Calculated properties

According to r2SCAN, an O atom (bonded to 1 In and 2 Ga; 3.20 Å from the defect) at an O vacancy holding one H (charge -1; as H on metal; the missing O was bonded to 2 In and 1 Ga; nearest metals Ga at 2.1 Å, Ga at 2.3 Å, In at 2.6 Å, In at 2.8 Å and In at 3.5 Å) in amorphous InGaZnO4 (remark: such values missed their lab check; a learned potential made the glass; it may ionize in a larger cell; metals trap two of the electrons, and in HSE06 such forms are almost never as stable as charge +1) has a ¹⁷O quadrupole coupling constant (C_Q) of 4.10 MHz and an EFG asymmetry parameter η of 0.16.